First-principles data

compound, case, functional, remark, result
MgCu2-type SrPt₂, -, PBE, doubtful, density of states within about 0.4 eV of the Fermi energy 0.561 states/eV per atom
ZrSeTe, "two-dimensional crystal, 2L, θ = 180°, Se atop Se", PBE+D3(BJ), -, density of states within about 0.2 eV of the Fermi energy 0.263 states/eV per atom; bilayer E_bind per unit area 0.407 J/m²